Computed values

Compound	Space group	System	Functional	Remark	Result
wurtzite beryllium oxide	No. 186	point defect H<sub>i</sub>, charge-state-specific ground-state geometry	DD-r²SCAN	not checked against measurements	relaxation volume (charge -1, Fermi level at the valence band top) 6.6 Å³; relaxation volume (charge -1, Fermi level at the conduction band bottom) -1.6 Å³; slope of the formation energy with tensile biaxial strain in the (001) plane (charge -1, Fermi level at the valence band top) -174 meV/%; slope of the formation energy with tensile strain under uniaxial stress along [100] (charge -1, Fermi level at the valence band top) -66 meV/%
Ni(111) with adsorbed CHC(C)C	-	-	r²SCAN+rVV10//rev-vdW-DF2	the same calculation in rev-vdW-DF2 missed its lab check	formation energy (against CH4(g) and H2(g)) 7.60 eV
a-HfO<sub>2</sub> (6.7 OH/nm²)	-	trimethoxy(phenyl)silane adsorbed, A = 1.19 nm², P = 10 Pa	transition-state theory on r²SCAN+rVV10	not checked against measurements; includes a surface proton's move; one patch of a glass that a learned potential made	log10 of the equilibrium fractional coverage by the intact molecule, ignoring reactions (250 °C) -2.0
Si-F bond scission by H<sub>3</sub>PO<sub>4</sub> in the halogen-etched Si model cluster Si(SiH<sub>3</sub>)<sub>3</sub>-F in water	-	1 M etchant, 3 more waters treated explicitly, associative channel	LC-ωPBE-D3(BJ)/SMD//B3LYP-D4	this method missed its lab check; in ωB97M-V/SMD it lies below a neighboring minimum, so is no barrier from that side	Gibbs energy of the first transition state relative to the separated reactants (Si-O forms and H transfer, 25 °C) 37.7 kJ/mol
2-atom Ni nucleus on a Ru(0001) substrate	-	most stable flat-lying geometry	r²SCAN+rVV10	-	shortest Ni-Ni distance within the cluster 2.41 Å; shortest distance to a surface Ru atom 2.37 Å; net Bader charge on the cluster 0.05 e; net Hirshfeld spin moment on the cluster 1.4 μB; adhesion energy against the free cluster frozen in this shape (positive if bound) 6.48 eV
gas-phase ion-pair formation e⁻ + GaMe2(vinyl) → GaMe(vinyl)⁺ + CH3⁻ + e⁻	-	-	ωB97M-V//ωB97X-D3(BJ)	not checked against measurements	thermochemical threshold energy at 0 K 9.16 eV
initially bare Mo(110), after adsorbing 4.8 H per nm²	-	0.84 nm² cell	r²SCAN+rVV10	-	mean Bader charge before the modification (surface Mo bonded to 1 H of the added atoms) -0.07 e; mean Bader charge after the modification (surface Mo bonded to 1 H of the added atoms) 0.10 e; mean length of the intact back bonds to Mo before the modification (surface Mo bonded to 1 H of the added atoms) 2.695 Å; mean length of the intact back bonds to Mo after the modification (surface Mo bonded to 1 H of the added atoms) 2.699 Å
reactant-side complex (gas-phase ligand exchange, SiHCl<sub>3</sub> + Al(C<sub>2</sub>H<sub>5</sub>)<sub>3</sub> → SiCl<sub>3</sub>CH<sub>2</sub>CH<sub>3</sub> + AlH(C<sub>2</sub>H<sub>5</sub>)<sub>2</sub>)	-	multiplicity: singlet	PW6B95-D3(BJ)//ωB97X-D3(BJ)	not checked against measurements	enthalpy at 298 K relative to the separated reactants -27.4 kJ/mol
gas-phase dissociative electron attachment e⁻ + SeHPh → SeH + Ph⁻	-	-	B2GP-PLYP-D3(BJ)//ωB97X-D3(BJ)	not checked against measurements	thermochemical threshold energy at 0 K 2.13 eV
Ni-for-Al substitution at the CSL interface of NiAl(110) and WC-type TaN(0001) (Ta-terminated)	-	most stable site, one antisite atom per 1.51 nm², matched at 13:20 surface cells, rotated by 16.1°, TaN strained by 1.5% and -0.6%	r2SCAN	an idealized interface, with no sites tried inside the TaN	shortest Ni-Al distance from the antisite atom 2.38 Å; shortest Ni-Ni distance from the antisite atom 2.45 Å; shortest Ni-Ta distance from the antisite atom 2.47 Å; Bader charge of the Ni antisite atom -0.67 e; Hirshfeld magnetic moment of the Ni antisite atom 0.00 μB; Voronoi volume of the Ni antisite atom 13.1 Å³
ScGe<sub>2</sub> (scandium digermanide)	No. 63	(010)-oriented single crystal, current direction [001], completely diffuse boundary scattering at the surfaces	r²SCAN + a Boltzmann size-effect model	not checked against measurements; its bulk resistivity comes from a calculation that missed its lab check	thin-film resistivity at 295 K (5 nm thick) 19.7 μΩ cm; thin-film resistivity at 295 K (10 nm thick) 16.5 μΩ cm; thin-film resistivity at 295 K (20 nm thick) 14.8 μΩ cm
polar orthorhombic (Pca2_1) HfO<sub>2</sub>, Si on 3.12% of cation sites, uncompensated O vacancies on 1.56% of O sites	-	stress-free, single Hf<sub>31</sub>SiO<sub>63</sub> special quasirandom structure, collective polarization reversal through the Pbcm intermediate with oxygen crossing the cation planes	PBEsol	not checked against measurements	switching barrier 170.8 meV per formula unit; energy of the reversed state relative to the start, with the dopants left in place 6.0 meV per formula unit; spontaneous polarization (half the charge switched along c) 72.7 μC/cm²
subsurface C interstitial in NiAl(110) (Al/Ni termination)	-	1.4 carbon atoms per nm², in the most stable of the sites lying 2.15 to 4.3 Å under the surface	rev-vdW-DF2	a whole plane shifted sideways, so it may depend on the slab's size	height of C above the clean surface's top atoms -3.07 Å; distance from C to the nearest Al 1.90 Å; distance from C to the nearest Ni 1.96 Å; Bader charge of C -1.76 e
pair of neutral He and Ca atoms in vacuum	-	lowest-energy state found, ratio of the interatomic potential to the unscreened nuclear repulsion	scalar-relativistic r²SCAN	not checked against measurements	screening function (0.05 Å apart) 0.711; screening function (0.07 Å apart) 0.635; screening function (0.1 Å apart) 0.542; screening function (0.125 Å apart) 0.479; screening function (0.15 Å apart) 0.429; screening function (0.2 Å apart) 0.354
amorphous ternary oxide containing gallium and zinc in a mole ratio of 5 to 1	-	O atom (bonded to 3 Ga and 1 Zn at 1.85 to 2.10 Å), pristine structure from quench run 2	HSE06 on r²SCAN geometries	such values missed their lab check; a learned potential made the glass	quadrupole coupling C_Q of ¹⁷O 3.74 MHz
CH<sub>3</sub>NC(CH<sub>3</sub>)NCH<sub>2</sub> adsorbed on Ni-terminated δ-Ni<sub>2</sub>Si(100) (axes b < a < c)	-	-	rev-vdW-DF2	this method missed its lab check	adsorption energy (negative if bound) -2.77 eV; formation energy (against CH4(g), NH3(g) and H2(g)) 3.37 eV
the aqueous cleavage of the Si-O bond of Si(OH)3-OPO(OH)2 (a cluster model of phosphosilicate glass) by water	-	3 further explicit waters, in pure water, associative path	LC-ωPBE-D3(BJ)/SMD//B3LYP-D4	this method missed its lab check; in ωB97M-V/SMD it lies below a neighboring minimum, so is no barrier from that side	Gibbs energy of the first transition state relative to the separated reactants (Si-O forms, 25 °C) 14.0 kJ/mol
ZrAl	Cmcm	0.2 at.% excess Zr	r²SCAN + transition-state theory with r²SCAN vibrations	this method missed its lab check on diffusion in compounds; a lower path may exist	Arrhenius activation energy at 300 °C of the net-transport (not tracer) diffusivity of whole formula units (along b) 4.22 eV; log10 of the net-transport (not tracer) diffusivity of whole formula units in cm²/s at 100 °C (along b) -58.6; log10 of the net-transport (not tracer) diffusivity of whole formula units in cm²/s at 300 °C (along b) -38.7; log10 of the net-transport (not tracer) diffusivity of whole formula units in cm²/s at 400 °C (along b) -33.2; prefactor of the net-transport (not tracer) diffusivity of whole formula units (along b) 0.02 cm²/s; activation volume of the net-transport (not tracer) diffusivity of whole formula units (along b) 0.11 atomic volumes
gas-phase dissociation HfCp2(OH) → HfCp(OH) + Cp	-	-	ωB97M-V//ωB97X-D3(BJ)	not checked against measurements; spin-contaminated	bond dissociation energy at 0 K 4.33 eV
an isolated pair of neutral As and I atoms	-	lowest electronic state found, relative to the separate atoms	scalar-relativistic MP2	not checked against measurements	interaction energy (0.8 Å apart) 522.1 eV; interaction energy (0.9 Å apart) 320.9 eV; interaction energy (1 Å apart) 203.3 eV; interaction energy (1.1 Å apart) 133.0 eV; interaction energy (1.2 Å apart) 88.80 eV; interaction energy (1.3 Å apart) 59.69 eV
Hf_Ga at the 180° (21-30) domain wall in wurtzite GaN	-	kinked IDB*, kink spacing 2½ cells, migrating by kink motion, charge state +1, one defect per 87 Å² of wall	LDA on r²SCAN+rVV10 geometries	not checked against measurements; uncorrected for its images' field, which can attract the wall	binding energy to the wall (positive if they attract) 0.141 eV; size of its energy difference between the two domains 0.001 eV
zinc-blende GaP	F-43m	interstitial P, charge +1, atom: P with 1 P at 2.19 Å and 3 Ga at 2.35 to 2.45 Å, bonded to the defect's own P	HSE06 ΔSCF on r²SCAN geometries	such values missed their lab check, which had only other elements	core-level P 2p binding-energy shift (relative to the perfect crystal) 0.72 eV
a-SiO<sub>2</sub> (4.1 OH/nm²)	-	reaction O-H* + Si2Cl6 → O-Si(SiCl3)Cl2* + HCl at a full inhibitor layer of (dimethylamino)trimethylsilane (bound by SiMe3(NMe2) + H* → SiC3H9* + C2H7N; 2.8 per nm²), A = 1.45 nm², P = 10 Pa	transition-state theory on HSE06-D3(BJ)//r²SCAN+rVV10	not checked against measurements; one patch of a glass that a learned potential made; the slab has a lower form; with estimated vibrations	log10 of the rate constant of the reaction from the adsorbed state in s⁻¹ (400 °C) -7.8
fluorine-doped silicate glass (SiOF) with 7 at% F (Si<sub>36</sub>F<sub>8</sub>O<sub>68</sub> supercell)	-	one HCl molecule, bottleneck in one glass cell, ring composition 11 Si + 11 O, center-to-nearest-atom distance 2.2 Å in the unperturbed host, shortest contact r(H···F) = 2.31 Å	transition-state theory on r²SCAN+rVV10	not checked against measurements; the glass is a bond-switching model; uncertain by an order of magnitude or more; a real film may be far more permeable	log10 of the permeability in mol/(m s Pa) (that cell's, dilute gas, 200 °C) -21.9; log10 of the permeability in mol/(m s Pa) (that cell's, dilute gas, 400 °C) -19.8; log10 of the permeability in mol/(m s Pa) (that cell's, dilute gas, 900 °C) -17.6
reaction InF<sub>2</sub>(OH)(g) + e⁻ → InF<sub>2</sub>(g) + OH⁺(g) + 2e⁻	-	-	B2GP-PLYP-D3(BJ)//ωB97X-D3(BJ)	not checked against measurements	thermochemical threshold energy at 0 K 16.31 eV
gaseous tetrakis(diethylamido)titanium (Ti(NEt2)4)	-	C atom (bonded to 3 H and C; one of 8 alike), single molecule in vacuum	r²SCAN on r²SCAN+rVV10 geometries	-	Bader charge of C (ground state) 0.01 e; Bader charge of C (with the core hole, counting its charge) -1.10 e; range of the initial-state C 1s shifts over the like atoms (highest less lowest) 0.14 eV
KCu4Se3	P4/mmm	r2SCAN structure	LAK	-	product ρλ of resistivity and mean free path (constant mean free path, along a) 24.0 ×10⁻¹⁶ Ω m²; product ρλ of resistivity and mean free path (constant mean free path, along c) 104 ×10⁻¹⁶ Ω m²; product ρλ of resistivity and mean free path (constant mean free path, from the conductivity's mean over directions) 32.3 ×10⁻¹⁶ Ω m²
gaseous MoBr(CO)4	-	name: bromotetracarbonylmolybdenum	ωB97M-V without VV10//ωB97X-D3(BJ)	-	dipole moment 2.06 D
gaseous FeI2(CO)	-	name: carbonyldiiodoiron	B2GP-PLYP-D3(BJ)//ωB97X-D3(BJ)	not checked against measurements; spin-contaminated; probably a little low, as the bonds to iodine come out too short	anion vertical detachment energy 3.49 eV
amorphous InGaZnO4 (cooled at 270 K/ps)	-	O atom (bonded to 1 In, 1 Ga and 1 Zn; 4.00 Å from the defect) at interstitial H (charge -1; as a hydroxyl; nearest metals Zn at 2.5 Å, In at 2.7 Å, Ga at 2.9 Å, In at 3.0 Å and In at 3.0 Å)	r2SCAN	not checked against measurements; a learned potential made the glass; it may ionize in a larger cell; metals trap two of the electrons, and in HSE06 such forms are almost never as stable as charge +1; without the cell's charged background, about 0.2 eV higher per unit of positive charge; with the core hole its sign may differ	initial-state O 1s binding-energy shift (relative to its element's mean in the defect-free film) -0.09 eV; initial-state O 1s binding-energy shift (relative to the same atom without the defect) 0.01 eV
the reaction CH3CH2CH2* → CH3CH2CH* + H* on Si-terminated HfSi(210) (axes b < c < a)	-	-	optB88-vdW//rev-vdW-DF2	the same calculation in rev-vdW-DF2 missed its lab check	activation barrier from the adsorbed reactant 0.78 eV
GaN (gallium nitride)	-	point defect O<sub>i</sub>, charge-state-specific ground-state geometry	DD-r²SCAN	the same atoms are lower as another defect; not checked against measurements	relaxation volume (charge +1, Fermi level at the valence band top) 12.0 Å³; relaxation volume (charge +1, Fermi level at the conduction band bottom) 18.1 Å³; slope of the formation energy with tensile biaxial strain in the (001) plane (charge +1, Fermi level at the valence band top) -280 meV/%; slope of the formation energy with tensile strain under uniaxial stress along [100] (charge +1, Fermi level at the valence band top, minimum over orientations) -119 meV/%; slope of the formation energy with tensile strain under uniaxial stress along [100] (charge +1, Fermi level at the valence band top, maximum over orientations) -44 meV/%